DFT results

Calculations on the reaction Al(acac)Cl* → AlCl* + acac* on Al/Ni-terminated NiAl(110) (acac: acetylacetonate) with rev-vdW-DF2 (remark: this method missed its lab check) yield a reaction barrier measured from the adsorbed reactant of 1.62 eV. Calculations on O–O bond breaking (O2* → 2 O*) on Rh(111) at an acac precoverage of 1.9 per nm² (1.57 nm² cell, acac: acetylacetonate) with rev-vdW-DF2 (remark: this method missed its lab check on clean surfaces' barriers) yield a reaction barrier measured from the adsorbed reactant of 0.08 eV and an ETS − E(separately adsorbed products) of 2.62 eV. Calculations on CHCCHCHCC dissociation into CHCCH and CHCC on the Si-terminated (011) surface of PtSi (lattice axes b < a < c) with RPBE//rev-vdW-DF2 yield a reaction barrier measured from the adsorbed reactant of 2.63 eV. Calculations on the reaction CH2C* → CHC* + H* on Mo(111) with r2SCAN+rVV10//rev-vdW-DF2 (remark: the same calculation in rev-vdW-DF2 missed its lab check) yield a reaction barrier measured from the adsorbed reactant of 0.23 eV.